DFT results

At the r2SCAN ΔSCF on r2SCAN+rVV10 geometries level, an N atom (bonded to 2 C and Sn, and to Hf of the surface; one of 2 alike) of intact adsorbed Sn(NMe2)4 on hydroxylated m-HfO₂(-111) with terminal and bridging OH coverages of 2.3 and 2.3 nm⁻² (areal coverage of 0.76 per square nanometer) (remark: its lab check passed, but had no case like this; at best metastable, as a reacted form is lower) shows a N 1s BE (vs. E_vac of the adsorbate-free surface, one-point calibration to experiment) of 403.20 eV.